Simulation summary

RPBE//rev-vdW-DF2 predicts that the reaction Ru(dmbd)(CO)3* → Ru(CO)3* + dmbd* on Ru(10-15) precovered with 11.8 H per nm² (1.69 nm² cell, dmbd: 2,3-dimethylbutadiene) (remark: DFT didn't follow the whole path) has an energy of the transition state relative to the gas-phase reactant of 1.37 eV.
RPBE//rev-vdW-DF2 gives the dissociation of adsorbed SiH(CH3)3 to adsorbed Si(CH3)3 and H on Mo(110) with 2.3 preadsorbed acetylacetonate ligands per nm² (1.75 nm² cell, acac: acetylacetonate) (remark: the layer has a lower arrangement that the search missed) an energy of the transition state relative to the gas-phase reactant of 1.82 eV.